- monoclinic calcium gallium oxide (CaGa4O7) (No. 15), tungsten-for-calcium substitution, 1/4 substitution: LDA (remark: doubtful: it includes the strain energy of another functional's geometry) energy of substitution 8.71 eV
- tetragonal strontium iridium silicide (SrIr2Si2) (No. 139), (100)-oriented surface, 8.2 Å thick film: BLYP density of electronic states g(E) within roughly 0.2 eV on either side of the Fermi level 0.391 states/eV per atom
- tetragonal Fe-Pd compound FePd8 (No. 139): GGA-PBEsol unit cell dimension a 8.187 Å, cell parameter along the c axis 3.840 Å
- tetragonal Mg-La-Sn compound MgLaSn (No. 139): MS-B86bl (remark: doubtful: the average over energy may be far from the value at the Fermi level itself, and can even change the other way) density of electronic states g(E) within roughly 0.4 eV on either side of the Fermi level 0.499 states/eV per atom